DFT results

[PET-OMat-S (machine-learned potential)] tetragonal CSi3 (#115), aluminum dopant on a silicon site (Al(Si)) (next to 2 C), 1 of 24 replaced: substitutional energy = -0.29 eV
[AM05] tetragonal WReO6 (#123), tantalum dopant on a tungsten site (Ta(W)), 1 of 4 replaced (remark: doubtful: it includes the strain energy of another functional's geometry): substitutional energy = -1.31 eV
[PET-OMat-S (machine-learned potential)] rhombohedral ordered Cd0.5Zn0.5TiO3 (#146), gallium dopant on a zinc site (Ga(Zn)), 1 of 4 replaced: substitutional energy = -0.23 eV
[r²SCAN+D3(BJ)] monoclinic W2MoN3 (#8), vanadium dopant on a molybdenum site, 1 of 6 replaced: substitutional energy = -2.20 eV
[PET-OMat-S (machine-learned potential)] triclinic Hf7ZrCN7 (#1), chlorine dopant on a nitrogen site (Cl(N)) (site 1 of 7), 1 of 14 replaced: substitutional energy = 3.79 eV
[SevenNet-0 (machine-learned potential)] orthorhombic Ba2ScTaO6 (#38), chlorine dopant on an oxygen site (Cl(O)) (next to 2 Ta), 1 of 18 replaced: substitutional energy = 2.61 eV
[SevenNet-l3i5 (machine-learned potential)] CuCrS2 (R3m), Pd substituting for Cu, 1 in 7: substitutional energy = 0.26 eV
[GGA-PBEsol] tetragonal W2CoAl5 (#123), cadmium dopant on an aluminum site (Cd(Al)) (next to 8 Al and 4 W), 1 of 20 replaced: substitutional energy = 1.32 eV
[GGA-PBEsol] tetragonal Ba2ZrRuO6 (#123), calcium dopant on a barium site (Ca(Ba)), 1 of 8 replaced (remark: doubtful): substitutional energy = 0.69 eV
[GGA-PBE] rhombohedral Nb2MnCoSb2 (#160), nickel dopant on a cobalt site (Ni(Co)), 1 of 4 replaced: substitutional energy = 0.79 eV
[PET-OMat-S (machine-learned potential)] tetragonal NiIn2 (#140), cobalt dopant on a nickel site (Co(Ni)), 1 of 8 replaced: substitutional energy = 0.39 eV
[GGA-PBEsol] rhombohedral ordered Cd0.5Zn0.5Se (#160), gold dopant on a cadmium site (Au(Cd)), 1 of 7 replaced (remark: doubtful: it includes the strain energy of another functional's geometry): substitutional energy = 1.92 eV